* Zr₂HfS₄Se₂ (#164): r2SCAN+D3(BJ) hole effective mass (harmonic mean over directions) 0.345 m_e
* half-Heusler PbNiHf: DFT-r2SCAN hole effective mass (harmonic mean over directions) 0.420 m_e